DFT results

| Compound | Symmetry | Case | Method | Remark | Result |
|---|---|---|---|---|---|
| CH₃CHCH₂/Co(0001) adsorption system | - | - | detailed balance with unit sticking on optB88-vdW//rev-vdW-DF2 | the same calculation in rev-vdW-DF2 missed its lab check on binding energies | log10(k_des/s⁻¹) at 200 °C 6.4; log10(k_des/s⁻¹) at 300 °C 8.3; log10(k_des/s⁻¹) at 400 °C 9.7 |
| Ge (germanium) | Fd3̄m | under (111)[112̄] shear, all other stress components relaxed | r2SCAN | on a k-mesh that may miss the band edges | computed band-gap energy under 0% shear deformation 0.31 eV; computed band-gap energy under 1.4% shear deformation 0.24 eV; computed band-gap energy under 3.5% shear deformation 0.14 eV; computed band-gap energy under 7% shear deformation 0.00 eV; computed band-gap energy under 10.5% shear deformation 0.00 eV; computed band-gap energy under 14% shear deformation 0.00 eV |
| bare Cu(111) slab | - | hexafluoroacetylacetone (enol) adsorbed, 0.88 nm² of surface per supercell | r2SCAN+rVV10 | - | dipole moment change per cell upon adsorption (positive end outward = positive) -0.03 e Å; change in work function upon adsorption 0.10 eV; shift in the adsorption energy due to zero-point vibrations -0.07 eV; ΔS_ads (harmonic, 250 °C, 1 bar) -196 J/(mol K) |
| amorphous oxide with a metal composition of In:Ga:Zn = 3:1:2 | - | O atom (bonded to 3 In and 1 Zn; 3.98 Å from the defect) at an O vacancy holding two H (charge +2; as one H on metal and a hydroxyl; the missing O was bonded to 2 In, 1 Ga and 1 Zn; nearest metals In at 2.0 Å, In at 2.2 Å, Ga at 2.2 Å, Zn at 2.9 Å and Ga at 3.4 Å) | r2SCAN | not checked against measurements; a learned potential made the glass; without the cell's charged background, about 0.2 eV higher per unit of positive charge; with the core hole its sign may differ | initial-state oxygen 1s core-electron binding energy minus its mean value in the film without defects 0.21 eV; initial-state oxygen 1s core-electron binding energy minus that of the same atom without the defect 0.07 eV |
| bare Si0.5Ge0.5(100), with buckled dimers (p(2×2)) | - | etch step CCl4(g) → CCl2 (near the surface, with no covalent bond to it) + Cl (on 1 Ge) + Cl (on 1 Si) (CCl4 breaking its C-Cl bond), simulation box with 1.22 nm² in-plane area | r2SCAN+rVV10 | its k-points omit Γ, so the gap may be too wide; one random arrangement of the alloy | energy of the highest occupied state of the initial slab, referenced to vacuum -5.29 eV; vacuum-referenced lowest unoccupied eigenvalue of the slab prior to the step -4.72 eV |
| Si (silicon) | - | interstitial Al (Alᵢ), charge +2, spin 1/2, about Td symmetry, nucleus: Si with 4 Si at 2.35 to 2.36 Å, 9.73 Å from the atom with the most spin, mean of 12 alike | PBEsol on HSE06 geometries | another electronic state than HSE06's; not a gapped ground state in this method | Voronoi atomic spin population ρ 0.005 electrons |
| gas-phase ion-pair dissociation e⁻ + GaHF₂ → GaHF⁺ + F⁻ + e⁻ | - | - | PBE0-D3(BJ)//ωB97X-D3(BJ) | not checked against measurements | Eth (thermochemical, 0 K) 10.04 eV |
| reaction Ni(acac)2* → Ni(CH3C(O)CC(CH3)O)(acac)* + H* on Al/Ni-terminated NiAl(110) | - | acac: acetylacetonate | rev-vdW-DF2 | this method missed its lab check; a much lower path may exist | activation energy from the adsorbed reactant 1.79 eV; apparent activation energy relative to the gas-phase reactant 0.02 eV |
| an O vacancy in amorphous In-Ga oxide (In:Ga = 1:5) | - | 180-atom sample no. 8 | HSE06 (relaxed in HSE06) | a learned potential made the glass; not checked against measurements | effective long-range hopping barrier with the deepest site as energy zero, charge +2 1.58 eV |
| 4H-silicon carbide | - | interstitial B (Bᵢ), net magnetization 0 μB (q = +1), 1 μB (q = 0), metastable geometry for q = +1 | HISS + one-dimensional multiphonon theory with HSE06 coupling | one charge is never the lowest (negative U); other routes probably dominate; such values missed their lab check badly, and real capture can be far faster | σn (direct multiphonon, 300 K, q = +1) 2.2e-18 cm²; direct non-radiative multiphonon capture cross-section for holes at 300 K, defect initially in charge state 0 1.4e-23 cm² |
| Mo/N-terminated β-Mo₂N(001) with adsorbed MoNI | - | - | r2SCAN+rVV10//rev-vdW-DF2 | the same calculation in rev-vdW-DF2 missed its lab check | formation energy referenced to solid Mo and gas-phase HI, NH₃ and H₂ -1.56 eV |
| gaseous Co(allyl)(CO)2 | - | name: (allyl)dicarbonylcobalt | ωB97M-V//ωB97X-D3(BJ) | - | cobalt 3d content of the orbital vacated by vertical electron removal 89 %; cobalt 4s content of the orbital vacated by vertical electron removal 8 %; rms radius of the orbital vacated by ionization without geometry relaxation 0.9 Å |